Computed values

DD-RSH-CAM predicts that a chlorine-for-antimony substitution in Al4AsSb3 in #215 (an ordered alloy) has a distance from the Cl atom to its nearest neighbour, Al (charge 0) of 2.35 Å and a displacement of the Cl atom from the lattice site (charge 0) of 1.07 Å.